DFT results

At the DFT (PBEsol) level, ScTaMo4 [F-43m] (remark: doubtful: it includes the strain energy of another functional's geometry) shows a formation energy of -0.01 eV atom⁻¹.
At the MACE-MPA-0 (machine-learned potential) level, rhombohedral MgPbSn2O6 [R3] shows a formation energy of -1.86 eV atom⁻¹.
According to DFT-LDA, rhombohedral InB2N3 [R-3c] (remark: doubtful: it includes the strain energy of another functional's geometry) has a formation energy of -0.79 eV atom⁻¹.
At the PBE+D3(BJ) level, trigonal ordered AlTe0.25Se0.5S0.25 [P3m1] shows a formation energy of -0.59 eV atom⁻¹.
At the DFT (r2SCAN) level, orthorhombic PtNi3Si8 [Cmmm] shows a formation energy of -0.35 eV atom⁻¹.
According to DFT-LDA, tetragonal TaCu [P4/nmm] (remark: doubtful: it includes the strain energy of another functional's geometry) has a formation energy of 0.16 eV atom⁻¹.
At the vdW-DF-cx level, orthorhombic Sr2ZrSnO6 [Pmm2] (remark: doubtful: it includes the strain energy of another functional's geometry) shows a formation energy of -2.95 eV atom⁻¹.
According to SevenNet-0 (machine-learned potential), delafossite CuInO2 [R-3m] has a formation energy of -1.18 eV atom⁻¹.